First-principles data

PET-MAD-S 1.6 (machine-learned potential) gives tetragonal K<sub>4</sub>Sn<sub>4</sub>As<sub>2</sub>BiSb (I4mm, #107) a minimum optical phonon frequency ω<sub>min</sub> at the Γ point (imaginary modes negative) of -44.46 1/cm.
optB88-vdW predicts that Al5PAs4 (Imm2) has a minimum optical phonon frequency ω<sub>min</sub> at the Γ point (imaginary modes negative) of 79.03 1/cm.
PET-OMAD-S (machine-learned potential) gives monoclinic K<sub>2</sub>YBiS<sub>4</sub> (P2/m, #10) a minimum optical phonon frequency ω<sub>min</sub> at the Γ point (imaginary modes negative) of 60.61 1/cm.
MACE-MPA-0 (machine-learned potential) predicts that trigonal TiMoN<sub>2</sub> (P-3m1, #164) has a minimum optical phonon frequency ω<sub>min</sub> at the Γ point (imaginary modes negative) of 168.6 1/cm.